Computed values

ordered BaGa₂Se₀.₅S₁.₅Te₂ in Pm, no. 6 | PBE0 (remark: doubtful: it includes the strain energy of another functional's geometry) | BaGa₂Se₂Te₂–BaGa₂S₂Te₂ mixing energy (Cccm endmembers as reference): -0.009 meV/atom